First-principles data

When Bi3FeO7 in C222_1, #20 is calculated with r2SCAN+rVV10, the density is 8.89 g/cm³, the energy above competing phases is 55 meV/atom and the cohesive energy is 4.25 eV/atom.